First-principles data

Compound; Symmetry; System; Theory; Calculated band gap [eV]
monoclinic HfS4Sn; P21/m, #11; freestanding sheet, 1 layer; TASK; 2.22